First-principles data

At the B3LYP-D4/C-PCM with no outer waters level, [As(C₂O₄)(OH)₂]- in aqueous media (seesaw, singlet, ligand bound by 2 carboxyl O; ligand, in any protonation state: oxalate) shows a minimum As–O_carboxyl bond distance of 1.939 Å, a longest As–O(carboxyl) bond length of 2.452 Å, a minimum As–OH bond distance of 1.800 Å and a longest As–OH bond of 1.836 Å.